Computed values

| compound | system | theory | remark | segregation energy from a substitutional site in bulk RhAl (negative if bound) [eV] |
|---|---|---|---|---|
| Rh-substituting P at the [001] symmetric tilt Σ5 (310) grain boundary in CsCl-type RhAl | solute on the roomiest Rh site, 0.84 nm² of boundary per solute atom | DFT-r2SCAN | not checked against measurements; the solute relaxes over 1 Å off that site | -2.41 |